At the HSE06 on r²SCAN geometries level, an O atom (bonded to 2 In, 1 Ga and 1 Zn at 1.90 to 2.24 Å) in amorphous InGaZnO4 (a-InGaZnO4) (defect-free, quenched sample 5) (remark: such values missed their lab check; a learned potential made the glass; the sign means little, as η is near 1) shows a quadrupole coupling C_Q of ¹⁷O of -1.75 MHz.